Simulation summary

Q: What does LDA give for trigonal ordered ReS0.75Se1.25 (space group P3m1, trigonal)?
A: The density of electronic states g(E) within roughly 0.4 eV on either side of the Fermi level is 0.672 states/eV per atom.

Q: What does r2SCAN give for monoclinic CGe2Pb2Si3 (space group C2, monoclinic)?
A: The V/N is 22 Å3/atom.

Task: estimate the PBEsol result for monoclinic ZrCu2Te3 (space group C2/m, monoclinic) (at 2 gigapascals) (remark: without LO-TO splitting).
Answer: highest Γ-point phonon frequency 245 cm-1

Task: estimate the PBEsol result for trigonal Al6As5Sb (space group P3m1, trigonal) ((0001) plane strained biaxially by +3%, remaining dimensions unchanged).
Answer: E_strained − E_unstrained 20.70 meV atom⁻¹ and average in-plane normal stress (+ tensile, − compressive) 4.375 GPa

Task: estimate the HSE06 result for tetragonal GaCs4Br5 (space group I4, tetragonal).
Answer: formation enthalpy -1.7 eV atom⁻¹

Task: estimate the PBEsol result for TaGe2 (space group P6222) (at 20 GPa).
Answer: lowest zone-center optical phonon frequency (negative if imaginary) 79.99 cm-1

Q: What does PET-OMat-S+D3(BJ) (machine-learned potential) give for monoclinic Sb4O2S2TeSe (space group Cm, monoclinic) (ε_[010] = -2%, uniaxial)?
A: The lowest zone-center optical phonon frequency (negative if imaginary) is 43.72 cm-1.

Q: What does r2SCAN give for tetragonal PbAg2SrS4 (space group I-42m, tetragonal)?
A: The lowest zone-center optical phonon frequency (negative if imaginary) is 59.54 cm-1.